DFT results

MnTiF6 (manganese hexafluorotitanate) in Fm-3m, no. 225 was studied in hybrid DFT (HSE06), where its volume equals 15.7 Å³ per atom. A 2D sheet of H6 Li2 O6 Pt1 in P-3, no. 147 (1L) was studied in TASK, where its calculated smallest direct gap equals 3.940 eV. Within mBJ, Sr substituting for Cs in Cs2PtF6 in P-3m1 (16.7% Sr) is found to have a net spin moment of the cell of 1 μB and a largest spin moment on one atom of 0.211 μB. Within r2SCAN+D3(BJ), a sheet of In4S3Se3 in Pm (1 layer) is found to have an electron effective mass of 1.01 electron masses. Within DFT-PBEsol, Bi2 Nb1 Si2 Zr1 in P4mm, no. 99 is found to have a density of states within about 0.4 eV of the Fermi level of 0.352 states/eV per atom. Within DFT (r2SCAN), a Bi-on-P substitution in ordered RuAs1.5P0.5 in Pm, no. 6 (1 in every 4 substituted) is found to have a lattice constant a of 5.429 Å, a lattice constant b of 3.001 Å, a lattice constant c of 6.203 Å, a mean distance from the doped site to its 4 nearest neighbours of 2.624 Å and a change in volume per atom of 3.470 %. Within DFT (r2SCAN), the (010) surface of Ir2Pt in Cmcm (11.6 Å film) is found to have a density of states within about 0.2 eV of the Fermi level of 1.031 states/eV per atom. An O-on-N substitution in Co2 Fe1 N1 Rh1 in P2/m, no. 10 (1 in every 6 substituted) was studied in DFT-PBEsol, where its density of states within about 0.4 eV of the Fermi level equals 1.045 states/eV per atom, its spin polarisation near the Fermi level equals -33.96 %, its net spin moment of the cell equals 39.05 μB and its largest spin moment on one atom equals 2.477 μB. Au5 Mg3 Pd1 Zn3 in Imm2, no. 44 was studied in hybrid DFT (HSE06), where its formation energy equals -0.50 eV per atom. Within DFT (r2SCAN), the (10-10) surface of MoNi5 in P-62m (7.5 Å film) is found to have a surface energy of 2.66 J/m². Within DFT (r2SCAN), a Cd-on-Zn substitution (site 2 of 2) in ordered Hg0.5Zn0.5Te in P2, no. 3 (1 in every 6 substituted) is found to have a substitution energy of 0.03 eV. Within DFT-PBEsol, Ag3 Au3 Ga1 (10-11) in P6_3/m, no. 176 (film thickness 7.6 Å) is found to have a work function of 4.71 eV.